Relaxed structures from a DFT study of Cd on Al's site in Al7BN8 (Cm)

They can include metastable forms and reference structures, such as a clean host or a free molecule. Learned potentials proposed many of the starting structures, and made any amorphous part.

A periodic cell (Al41B6CdN48, charge +2, net moment 1 μB), relaxed in DD-RSH-CAM with forces of up to 0.19 eV/Å left:
96
Lattice="9.7657 0 0.0055 4.8829 -9.1373 0.0027 -0.0177 0 -10.5579" pbc="T T T"
N 8.012 -3.099 -10.538
Al 9.898 -3.082 -10.537
Al 9.969 -6.131 -10.428
N 10.582 -7.667 -9.675
Al 12.446 -7.624 -9.674
Al 2.493 -1.58 -9.713
Al 7.357 -1.571 -9.653
N 10.377 -1.516 -9.654
N 5.09 -7.674 -9.629
Al 2.527 -4.607 -9.637
N 5.517 -4.58 -9.644
N 10.445 -4.559 -9.585
N 5.489 -1.599 -9.619
Cd 7.156 -7.971 -9.514
N 8.281 -6.052 -9.542
Al 7.355 -4.406 -9.446
N 8.388 -6.686 -8.296
Al 10.106 -7.486 -7.933
Al 4.954 -4.557 -7.856
Al 9.8 -1.553 -7.887
Al 4.943 -1.48 -7.854
Al 4.873 -7.587 -7.805
N 3.075 -4.696 -7.797
Al 9.833 -4.519 -7.83
N 7.899 -1.558 -7.8
N 2.983 -1.4 -7.764
N 12.765 -7.453 -7.726
N 7.895 -4.173 -7.677
N 10.355 -9.064 -7.021
Al 12.217 -9.104 -6.963
N 5.573 -6.089 -7.013
N 10.668 -6.005 -6.97
Al 7.378 -5.813 -6.986
Al 2.482 -3.118 -6.969
N 5.677 -2.998 -7.002
N 10.421 -3.016 -6.973
B 7.329 -2.94 -6.957
N 0.847 -0.047 -7.001
B 12.244 -6.063 -6.949
B 2.285 -0.455 -6.78
N 2.935 -0.086 -5.452
N 12.754 -6.088 -5.375
N 7.844 -2.992 -5.366
Al 4.871 -6.088 -5.286
N 8.006 -6.098 -5.308
Al 9.892 -6.088 -5.264
N 3.11 -3.074 -5.256
Al 4.984 -3.039 -5.26
Al 9.739 -3.038 -5.266
Al 4.863 -0.006 -5.299
Al 0.064 -0.022 -5.233
N 7.972 0 -5.247
Al 7.33 -7.614 -4.491
N 5.473 -7.605 -4.388
N 10.333 -7.64 -4.363
Al 12.228 -7.645 -4.366
Al 2.465 -4.554 -4.369
N 5.492 -4.594 -4.376
Al 7.362 -4.572 -4.431
N 5.458 -1.492 -4.368
N 10.344 -4.55 -4.345
Al 2.461 -1.633 -4.332
N 10.36 -1.552 -4.347
Al 7.337 -1.481 -4.342
Al 4.918 -7.68 -2.61
Al 9.825 -7.616 -2.58
N 7.863 -7.467 -2.607
N 7.87 -4.787 -2.566
Al 9.824 -4.618 -2.572
Al 4.917 -4.546 -2.611
Al 4.936 -1.552 -2.587
Al 9.822 -1.548 -2.575
N 12.783 -7.755 -2.531
N 3.01 -4.467 -2.537
N 3.021 -1.699 -2.547
N 7.906 -1.439 -2.523
B 7.192 -6.128 -2.245
N 5.745 -6.122 -1.803
N 5.707 -0.022 -1.779
N 10.366 -6.114 -1.668
Al 12.231 -6.112 -1.715
B 2.448 -3.095 -1.733
N 5.533 -3.07 -1.729
Al 7.359 -3.083 -1.698
N 10.573 -3.083 -1.737
Al 2.49 -0.053 -1.742
N 0.658 -0.023 -1.732
B 7.316 -0.05 -1.737
N 7.841 -0.084 -0.191
N 3 -3.105 -0.149
N 3.275 -0.208 -0.113
Al 4.984 -6.088 -0.009
N 12.896 -6.066 -0.022
Al 4.89 -3.068 -0.012
Al 9.693 -0.08 -0.049
Al 5.113 -0.039 0.001

A periodic cell (Al41B6CdN48, charge +1), relaxed in DD-RSH-CAM with forces of up to 0.11 eV/Å left:
96
Lattice="9.7657 0 0.0055 4.8829 -9.1373 0.0027 -0.0177 0 -10.5579" pbc="T T T"
Al 4.998 -6.09 -10.552
N 8.014 -3.086 -10.543
Al 9.9 -3.09 -10.524
Al 5.093 -0.024 -10.548
Al 9.895 -6.113 -10.407
N 10.59 -7.651 -9.678
Al 12.453 -7.611 -9.667
N 8.189 -6.055 -9.711
Al 2.488 -1.569 -9.707
Al 7.356 -1.573 -9.652
N 5.087 -7.683 -9.624
Al 2.536 -4.612 -9.632
N 5.511 -4.561 -9.644
N 10.466 -4.557 -9.575
N 5.49 -1.589 -9.615
N 10.373 -1.52 -9.649
Cd 7.188 -7.932 -9.531
Al 7.374 -4.442 -9.476
N 8.395 -6.691 -8.282
Al 10.057 -7.461 -7.945
Al 4.971 -4.555 -7.857
Al 9.795 -1.569 -7.883
Al 4.939 -1.472 -7.852
Al 4.896 -7.593 -7.806
N 3.093 -4.698 -7.79
Al 9.803 -4.57 -7.841
N 7.896 -1.55 -7.799
N 2.979 -1.415 -7.758
N 12.788 -7.452 -7.715
N 7.876 -4.168 -7.688
N 10.351 -9.051 -7.024
Al 12.213 -9.09 -6.967
N 5.579 -6.088 -7.007
N 10.7 -6.014 -6.958
Al 7.399 -5.838 -7.024
Al 2.471 -3.134 -6.972
N 5.674 -2.987 -6.997
N 10.408 -3.044 -6.979
B 7.321 -2.941 -6.969
N 0.84 -0.065 -6.989
B 12.257 -6.071 -6.943
B 2.284 -0.457 -6.785
N 2.935 -0.087 -5.451
N 12.767 -6.09 -5.358
N 7.843 -2.993 -5.365
Al 4.879 -6.089 -5.286
N 8.009 -6.098 -5.316
Al 9.897 -6.091 -5.269
N 3.104 -3.077 -5.255
Al 4.979 -3.038 -5.26
Al 9.738 -3.046 -5.27
Al 4.864 -0.003 -5.301
Al 0.06 -0.026 -5.233
N 7.966 0 -5.244
Al 7.336 -7.612 -4.493
N 5.478 -7.609 -4.386
N 10.336 -7.641 -4.357
Al 12.232 -7.642 -4.358
Al 2.468 -4.558 -4.361
N 5.492 -4.59 -4.374
Al 7.363 -4.576 -4.438
N 5.456 -1.491 -4.366
N 10.346 -4.553 -4.341
Al 2.459 -1.632 -4.334
N 10.358 -1.557 -4.346
Al 7.337 -1.484 -4.343
Al 4.918 -7.676 -2.606
Al 9.826 -7.609 -2.571
N 7.865 -7.466 -2.609
N 7.871 -4.784 -2.567
Al 9.825 -4.621 -2.567
Al 4.917 -4.548 -2.606
N 3.019 -1.697 -2.551
Al 4.934 -1.546 -2.582
Al 9.822 -1.549 -2.572
N 12.783 -7.752 -2.524
N 3.01 -4.465 -2.53
N 7.907 -1.439 -2.526
B 7.196 -6.127 -2.234
N 5.744 -6.12 -1.808
N 5.709 -0.019 -1.775
N 10.366 -6.11 -1.658
Al 12.227 -6.11 -1.695
B 2.447 -3.095 -1.723
N 5.531 -3.066 -1.729
Al 7.358 -3.08 -1.696
N 10.571 -3.082 -1.732
Al 2.491 -0.05 -1.737
N 0.657 -0.023 -1.732
B 7.317 -0.047 -1.728
N 7.844 -0.082 -0.19
N 3 -3.1 -0.147
N 3.279 -0.226 -0.121
N 12.923 -6.061 -0.02
Al 4.888 -3.06 -0.006
Al 9.7 -0.077 -0.04

A periodic cell (Al41B6CdN48, net moment 1 μB), relaxed in DD-RSH-CAM with forces of up to 0.11 eV/Å left:
96
Lattice="9.7657 0 0.0055 4.8829 -9.1373 0.0027 -0.0177 0 -10.5579" pbc="T T T"
Al 4.93 -6.074 -10.553
Al 5.057 -0.03 -10.551
N 8.019 -3.04 -10.534
Al 9.899 -3.04 -10.534
Al 2.507 -1.512 -9.666
N 5.214 -7.62 -9.636
N 10.367 -7.599 -9.622
Al 12.289 -7.585 -9.637
Al 2.473 -4.598 -9.644
N 5.479 -4.554 -9.638
N 10.358 -4.592 -9.63
Al 7.34 -4.48 -9.614
N 5.516 -1.575 -9.625
Al 7.378 -1.557 -9.636
N 10.383 -1.487 -9.642
Cd 7.357 -7.69 -9.54
Al 4.949 -4.59 -7.852
Al 4.959 -1.524 -7.857
Al 9.864 -1.522 -7.855
Al 4.9 -7.595 -7.83
Al 9.873 -7.646 -7.808
N 12.759 -7.484 -7.759
N 3.033 -4.706 -7.806
Al 9.839 -4.562 -7.849
N 7.92 -4.464 -7.795
N 7.938 -1.658 -7.798
N 3.048 -1.406 -7.805
N 8.01 -7.771 -7.509
N 5.715 -9.12 -7.003
N 5.542 -6.095 -6.988
N 10.591 -6.085 -7
B 12.207 -6.105 -6.984
N 5.716 -3.057 -7.014
Al 2.503 -3.049 -6.995
B 7.336 -3.042 -6.986
N 10.429 -3.046 -7
N 5.564 -0.037 -6.975
Al 7.387 -0.02 -6.965
B 7.368 -9.105 -6.919
Al 7.384 -6.102 -6.925
N 12.747 -6.098 -5.394
N 7.863 -3.043 -5.412
Al 4.879 -6.092 -5.272
N 3.135 -3.059 -5.272
Al 5.009 -3.046 -5.262
Al 9.763 -3.047 -5.287
Al 0.137 -0.002 -5.253
N 2.976 -0.035 -5.339
Al 4.876 -0.016 -5.27
N 8.015 -6.068 -5.207
Al 9.889 -6.093 -5.249
N 8.027 -0.004 -5.247
Al 12.26 -7.654 -4.366
N 5.499 -7.589 -4.356
Al 7.38 -7.583 -4.359
N 10.378 -7.645 -4.364
N 5.492 -4.588 -4.357
Al 7.365 -4.58 -4.375
Al 2.497 -4.542 -4.382
N 10.384 -4.54 -4.365
Al 2.486 -1.589 -4.365
N 10.372 -1.558 -4.357
N 5.503 -1.511 -4.352
Al 7.38 -1.49 -4.366
Al 4.965 -7.629 -2.581
Al 9.841 -7.612 -2.588
Al 9.851 -4.575 -2.592
Al 4.951 -4.549 -2.584
Al 4.951 -1.542 -2.579
Al 9.848 -1.513 -2.579
N 12.814 -7.745 -2.522
N 7.92 -7.48 -2.523
N 7.924 -4.665 -2.542
N 3.039 -4.446 -2.536
N 3.032 -1.69 -2.546
N 7.931 -1.398 -2.523
B 7.335 -6.053 -1.796
N 5.731 -0.003 -1.761
N 5.707 -6.083 -1.74
N 10.435 -6.095 -1.745
Al 12.267 -6.094 -1.727
B 2.462 -3.055 -1.731
N 10.595 -3.051 -1.735
N 5.548 -3.047 -1.71
Al 7.384 -3.029 -1.699
N 0.669 -0.001 -1.718
Al 2.51 -0.026 -1.729
B 7.337 -0.008 -1.735
N 7.943 -5.86 -0.338
N 2.983 -3.078 -0.129
N 3.254 -0.165 -0.099
N 7.836 -0.021 -0.139
Al 9.856 -6.097 -0.013
N 12.843 -6.073 0.005
Al 4.877 -3.044 0.001
Al 9.731 -0.01 -0.013

A periodic cell (Al41B6CdN48, charge -1), relaxed in DD-RSH-CAM with forces of up to 0.16 eV/Å left:
96
Lattice="9.7657 0 0.0055 4.8829 -9.1373 0.0027 -0.0177 0 -10.5579" pbc="T T T"
Al 4.864 -3.047 -10.554
Al 4.947 -6.085 -10.542
N 8.017 -3.013 -10.538
Al 9.89 -3.045 -10.533
Al 5.045 -0.021 -10.545
Al 7.376 -4.519 -9.678
Al 2.505 -1.507 -9.664
N 5.18 -7.642 -9.627
Cd 7.364 -7.616 -9.604
N 10.379 -7.592 -9.628
Al 12.297 -7.58 -9.643
Al 2.469 -4.603 -9.648
N 5.487 -4.552 -9.641
N 10.364 -4.589 -9.628
N 5.513 -1.57 -9.622
Al 7.373 -1.554 -9.641
N 10.383 -1.495 -9.639
Al 4.961 -4.593 -7.863
Al 9.833 -4.561 -7.855
Al 4.957 -1.524 -7.858
Al 9.862 -1.525 -7.857
Al 4.903 -7.603 -7.834
Al 9.859 -7.648 -7.826
N 12.756 -7.48 -7.751
N 3.037 -4.707 -7.804
N 7.916 -4.455 -7.803
N 7.937 -1.648 -7.799
N 3.046 -1.411 -7.799
N 7.996 -7.784 -7.53
N 5.713 -9.128 -6.998
N 5.543 -6.099 -6.989
N 10.586 -6.087 -7
B 12.205 -6.108 -6.985
Al 2.504 -3.053 -6.994
N 5.713 -3.058 -7.015
B 7.341 -3.053 -7.001
N 10.429 -3.048 -6.997
N 5.558 -0.034 -6.976
Al 7.383 -0.014 -6.965
B 7.366 -9.105 -6.93
Al 7.388 -6.11 -6.945
N 12.747 -6.097 -5.39
N 7.864 -3.043 -5.418
Al 4.88 -6.095 -5.274
N 3.135 -3.059 -5.269
Al 9.762 -3.051 -5.286
Al 5.01 -3.049 -5.263
Al 0.138 -0.003 -5.25
N 2.977 -0.035 -5.333
Al 4.873 -0.012 -5.27
N 8.012 -6.072 -5.218
Al 9.886 -6.093 -5.25
N 8.025 -0.005 -5.244
Al 12.263 -7.652 -4.36
N 5.5 -7.59 -4.352
N 10.381 -7.644 -4.362
N 5.489 -4.591 -4.36
Al 7.368 -4.581 -4.375
Al 2.497 -4.543 -4.375
N 10.385 -4.542 -4.363
Al 2.487 -1.587 -4.361
N 10.371 -1.56 -4.355
N 5.502 -1.511 -4.354
Al 7.381 -1.494 -4.366
Al 7.384 -7.581 -4.348
Al 4.974 -7.622 -2.57
Al 9.84 -7.608 -2.58
Al 4.961 -4.553 -2.577
N 7.922 -4.643 -2.569
Al 9.835 -4.577 -2.587
Al 4.951 -1.54 -2.576
Al 9.848 -1.515 -2.575
N 12.819 -7.741 -2.521
N 7.929 -7.486 -2.52
N 3.044 -4.446 -2.535
N 3.033 -1.691 -2.547
N 7.931 -1.393 -2.528
N 5.73 -0.003 -1.76
N 5.709 -6.079 -1.732
N 10.438 -6.092 -1.744
Al 12.265 -6.09 -1.718
B 7.363 -6.03 -1.719
B 2.464 -3.057 -1.728
N 10.597 -3.052 -1.734
N 5.55 -3.043 -1.71
Al 7.392 -3.031 -1.702
N 0.672 -0.004 -1.718
Al 2.518 -0.023 -1.719
B 7.337 -0.008 -1.727
N 7.936 -5.897 -0.276
N 2.986 -3.082 -0.13
N 3.249 -0.182 -0.092
N 7.836 -0.019 -0.149
Al 9.782 -6.084 -0.019
N 12.857 -6.068 0.005
Al 9.731 -0.015 -0.008

A periodic cell (Al41B6CdN48, charge -2, net moment 1 μB), relaxed in DD-RSH-CAM with forces of up to 0.16 eV/Å left:
96
Lattice="9.7657 0 0.0055 4.8829 -9.1373 0.0027 -0.0177 0 -10.5579" pbc="T T T"
Al 4.941 -6.075 -10.545
Al 4.857 -3.041 -10.55
N 8.004 -3.008 -10.525
Al 9.877 -3.027 -10.526
Al 5.029 -0.018 -10.539
Al 12.294 -7.572 -9.667
Al 2.47 -4.589 -9.673
Al 7.373 -4.515 -9.669
N 5.179 -7.628 -9.621
Cd 7.36 -7.589 -9.595
N 10.374 -7.585 -9.632
N 10.363 -4.575 -9.631
N 5.487 -4.547 -9.634
N 5.501 -1.564 -9.609
Al 7.363 -1.55 -9.623
Al 2.496 -1.489 -9.645
N 10.372 -1.48 -9.625
Al 4.954 -4.588 -7.856
Al 9.83 -4.553 -7.858
Al 4.894 -7.59 -7.827
Al 9.853 -7.638 -7.829
N 12.747 -7.481 -7.782
N 3.033 -4.687 -7.836
N 7.913 -4.448 -7.796
N 7.93 -1.642 -7.781
Al 4.949 -1.516 -7.845
Al 9.855 -1.516 -7.844
N 3.04 -1.399 -7.78
N 7.991 -7.775 -7.521
N 5.703 -9.119 -6.989
Al 12.264 -9.13 -6.95
N 5.534 -6.091 -6.969
N 10.568 -6.078 -7.016
B 12.202 -6.104 -7.015
Al 2.504 -3.057 -6.983
N 5.708 -3.048 -7.006
B 7.339 -3.038 -6.987
N 10.426 -3.042 -6.992
N 5.555 -0.022 -6.971
B 7.368 -9.099 -6.916
Al 7.379 -6.102 -6.929
N 12.724 -6.088 -5.504
N 7.866 -3.03 -5.412
Al 9.763 -9.136 -5.256
N 3.128 -3.071 -5.252
Al 5.003 -3.04 -5.253
Al 9.768 -3.047 -5.275
N 2.98 -0.029 -5.33
Al 5.013 -9.131 -5.238
N 12.9 -9.111 -5.225
Al 4.845 -6.086 -5.237
N 8.016 -6.064 -5.209
Al 9.898 -6.085 -5.247
N 10.39 -7.633 -4.357
N 5.498 -4.571 -4.358
Al 7.37 -4.571 -4.363
N 10.394 -4.536 -4.358
Al 7.38 -1.475 -4.354
N 5.509 -7.593 -4.35
Al 7.386 -7.575 -4.335
Al 12.292 -7.581 -4.317
Al 2.526 -4.594 -4.332
Al 2.486 -1.585 -4.35
N 10.368 -1.552 -4.348
N 5.499 -1.501 -4.347
Al 4.924 -7.584 -2.576
Al 9.857 -7.603 -2.574
Al 4.911 -4.574 -2.583
N 7.931 -4.644 -2.559
Al 9.852 -4.563 -2.581
Al 4.939 -1.541 -2.566
Al 9.835 -1.495 -2.565
N 12.782 -7.862 -2.453
N 7.941 -7.471 -2.512
N 3.008 -4.306 -2.468
N 3.025 -1.638 -2.537
N 7.923 -1.423 -2.52
Al 12.304 -6.08 -1.808
N 5.542 -9.113 -1.712
Al 7.39 -9.127 -1.707
N 5.729 -6.07 -1.716
N 10.457 -6.082 -1.748
B 7.373 -6.016 -1.714
N 5.538 -3.053 -1.709
B 2.458 -3.012 -1.712
Al 7.38 -3.043 -1.696
N 10.576 -3.019 -1.718
N 5.71 -0.017 -1.742
B 7.33 -0.028 -1.711
N 7.952 -5.883 -0.269
N 2.98 -3.044 -0.102
N 3.231 -0.161 -0.074
N 7.829 -0.034 -0.12
Al 9.799 -6.073 -0.027
N 12.853 -6.057 -0.034
Al 9.723 -0.002 -0.005

A periodic cell (Al41B6CdN48, charge -3), relaxed in DD-RSH-CAM with forces of up to 0.17 eV/Å left:
96
Lattice="9.7657 0 0.0055 4.8829 -9.1373 0.0027 -0.0177 0 -10.5579" pbc="T T T"
Al 4.853 -3.045 -10.553
N 7.994 -3.011 -10.517
Al 9.869 -3.02 -10.525
Al 5.017 -0.024 -10.537
Al 12.292 -7.573 -9.7
Al 2.474 -4.587 -9.706
Al 7.374 -4.521 -9.667
N 5.184 -7.624 -9.623
Cd 7.359 -7.576 -9.59
N 10.371 -7.588 -9.642
N 5.489 -4.551 -9.635
N 10.364 -4.571 -9.64
N 5.495 -1.568 -9.602
Al 7.358 -1.556 -9.608
Al 2.491 -1.482 -9.629
N 10.367 -1.476 -9.617
N 3.034 -4.676 -7.875
Al 4.951 -4.593 -7.857
Al 9.83 -4.554 -7.867
Al 4.889 -7.586 -7.829
Al 9.851 -7.639 -7.837
N 12.742 -7.49 -7.822
N 7.913 -4.448 -7.793
N 7.928 -1.643 -7.768
Al 4.947 -1.518 -7.837
Al 9.853 -1.515 -7.836
N 3.038 -1.4 -7.766
N 7.99 -7.777 -7.518
B 12.204 -6.107 -7.055
N 5.701 -9.119 -6.986
N 5.531 -6.092 -6.961
N 10.556 -6.08 -7.04
Al 2.508 -3.074 -6.974
N 5.708 -3.05 -7.003
B 7.342 -3.036 -6.978
N 10.428 -3.046 -6.993
N 5.556 -0.021 -6.972
B 7.372 -9.101 -6.907
Al 12.266 -9.114 -6.942
Al 7.376 -6.104 -6.92
N 12.709 -6.087 -5.605
N 7.874 -3.026 -5.41
Al 9.774 -9.13 -5.25
Al 9.916 -6.085 -5.252
Al 9.78 -3.054 -5.269
N 2.987 -0.035 -5.33
Al 5.011 -9.128 -5.233
N 12.9 -9.086 -5.215
Al 4.811 -6.087 -5.211
N 8.026 -6.064 -5.207
N 3.128 -3.095 -5.241
Al 5.001 -3.045 -5.247
N 5.524 -7.6 -4.352
N 10.398 -7.631 -4.357
N 5.513 -4.566 -4.361
Al 7.377 -4.571 -4.357
N 10.404 -4.54 -4.359
Al 7.394 -7.576 -4.329
Al 12.325 -7.502 -4.271
Al 2.559 -4.672 -4.287
Al 2.49 -1.599 -4.345
N 10.369 -1.552 -4.347
N 5.5 -1.502 -4.346
Al 7.383 -1.46 -4.348
Al 4.877 -7.559 -2.589
Al 9.878 -7.607 -2.572
N 7.945 -4.652 -2.555
Al 4.865 -4.602 -2.596
Al 9.874 -4.559 -2.58
Al 4.932 -1.552 -2.564
Al 9.827 -1.484 -2.563
N 7.956 -7.465 -2.507
N 3.021 -1.599 -2.533
N 7.919 -1.458 -2.517
N 12.756 -7.954 -2.408
N 2.983 -4.213 -2.423
Al 12.342 -6.078 -1.909
N 10.473 -6.081 -1.755
N 5.534 -9.098 -1.715
Al 7.382 -9.105 -1.704
N 5.749 -6.071 -1.713
B 7.38 -6.017 -1.715
N 5.53 -3.069 -1.711
Al 7.373 -3.065 -1.696
B 2.456 -2.973 -1.701
N 10.562 -2.996 -1.709
B 7.325 -0.061 -1.698
N 5.697 -0.041 -1.731
N 7.965 -5.882 -0.266
N 12.854 -6.057 -0.074
N 2.978 -3.017 -0.083
N 3.216 -0.151 -0.063
N 7.827 -0.057 -0.1
Al 14.601 -9.136 -0.004
Al 4.956 -6.076 0
Al 9.814 -6.071 -0.041

A periodic cell (Al41B6CdN48, net moment 1 μB), relaxed in DD-RSH-CAM with forces of up to 0.15 eV/Å left:
96
Lattice="9.7657 0 0.0055 4.8829 -9.1373 0.0027 -0.0177 0 -10.5579" pbc="T T T"
Al 4.947 -6.083 -10.551
Al 5.149 -0.02 -10.552
N 8.018 -3.023 -10.542
Al 9.889 -3.046 -10.534
Al 7.374 -4.517 -9.672
N 5.19 -7.652 -9.634
Cd 7.346 -7.565 -9.57
N 10.366 -7.59 -9.629
Al 12.294 -7.57 -9.636
Al 2.471 -4.601 -9.637
N 5.488 -4.556 -9.643
N 10.367 -4.587 -9.629
N 5.512 -1.572 -9.622
Al 7.38 -1.568 -9.632
Al 2.469 -1.537 -9.603
N 10.371 -1.491 -9.631
Al 4.962 -4.595 -7.861
Al 9.834 -4.563 -7.854
Al 4.96 -1.528 -7.851
Al 4.898 -7.611 -7.829
Al 9.867 -7.649 -7.819
N 12.755 -7.482 -7.756
N 3.04 -4.705 -7.801
N 7.918 -4.464 -7.809
N 7.93 -1.654 -7.795
Al 9.848 -1.529 -7.842
N 3.045 -1.416 -7.791
N 7.996 -7.801 -7.544
N 5.711 -9.132 -6.996
N 5.545 -6.106 -6.995
N 10.588 -6.089 -7.003
B 12.206 -6.109 -6.982
Al 2.503 -3.063 -6.977
N 5.715 -3.06 -7.015
B 7.337 -3.053 -6.994
N 10.429 -3.05 -6.995
N 5.558 -0.036 -6.977
Al 7.382 -0.017 -6.961
B 7.361 -9.116 -6.919
Al 7.387 -6.104 -6.941
N 12.746 -6.096 -5.391
N 7.864 -3.046 -5.417
Al 4.879 -6.095 -5.277
Al 9.893 -6.091 -5.25
N 3.138 -3.058 -5.257
Al 5.014 -3.052 -5.261
Al 9.763 -3.051 -5.283
N 2.977 -0.031 -5.341
Al 4.877 -0.013 -5.27
N 8.018 -6.076 -5.224
Al 0.135 -0.003 -5.248
N 8.025 -0.005 -5.245
Al 12.262 -7.651 -4.364
N 5.5 -7.59 -4.353
Al 7.38 -7.577 -4.36
N 10.38 -7.645 -4.365
N 5.49 -4.595 -4.361
Al 7.368 -4.585 -4.377
Al 2.497 -4.542 -4.37
N 10.386 -4.542 -4.361
Al 2.487 -1.583 -4.366
N 5.501 -1.512 -4.355
Al 7.38 -1.494 -4.37
N 10.375 -1.558 -4.35
Al 4.964 -7.614 -2.576
Al 9.845 -7.601 -2.59
N 7.922 -4.655 -2.563
Al 9.84 -4.575 -2.589
Al 4.962 -4.549 -2.581
Al 4.964 -1.541 -2.582
Al 9.842 -1.515 -2.576
N 12.815 -7.739 -2.52
N 7.929 -7.483 -2.526
N 3.043 -4.43 -2.524
N 3.04 -1.67 -2.524
N 7.93 -1.393 -2.527
Al 7.371 -9.133 -1.773
N 5.733 0 -1.772
N 5.545 -9.135 -1.712
N 5.71 -6.077 -1.736
N 10.439 -6.09 -1.745
Al 12.265 -6.084 -1.719
B 7.36 -6.026 -1.737
B 2.46 -3.049 -1.724
N 5.552 -3.042 -1.712
Al 7.391 -3.034 -1.706
N 10.6 -3.046 -1.731
B 7.344 -0.006 -1.74
N 7.938 -5.925 -0.281
N 2.99 -3.049 -0.122
N 3.281 -0.227 -0.12
N 7.818 -0.019 -0.141
Al 9.792 -6.079 -0.025
N 12.861 -6.062 0.007
Al 4.893 -3.05 0.002
Al 9.711 -0.021 -0.011
